Simulation summary

Within r2SCAN+rVV10, wurtzite-type ZnO containing In at 12.5% of cation sites and charge-balancing cation vacancies at 6.25% of cation sites (zero pressure, one Zn₃₉In₆O₄₈ SQS) is found to have an effective coordination number of Zn of 4.0, an average bond distance of Zn to its bonded neighbors of 1.969 angstrom, an effective coordination number of In of 4.2, an average bond distance of In to its bonded neighbors of 2.075 angstrom, an effective coordination number of O of 3.7 and an average bond distance of O to its bonded neighbors of 1.980 angstrom.